Compound; Space group; Case; Method; V/N [A^3/atom]
Cd0.1Mg0.9CN2; R-3m, #166; random alloy; r2SCAN; 11.1
Ni0.938Sn0.062O; Fm-3m, #225; random alloy; r²SCAN+U; 9.6
Ba2Ni3O8; C2/m, #12; -; r²SCAN+U; 13.1
Ni3Ge0.5Ga0.5; Pm-3m, #221; random alloy; r2SCAN; 11.1